Simulation summary

r²SCAN predicts that the (010) surface of BaIrO3 [C2/c] has a WF of 3.5 eV.
the study of a defect (r²SCAN, against HSE06's band edges) gives Be incorporated on the Al sublattice in Al2GeTe [I-42d] a defect formation energy at mid-gap under the most favorable growth conditions of 0.73 eV.
r²SCAN+rVV10 gives K2MgBr4 [I4/mmm] a volume of 32 A^3/atom.
HSE06 gives AlN2Y [Pmc21] a calculated E_gap of 2.7 eV.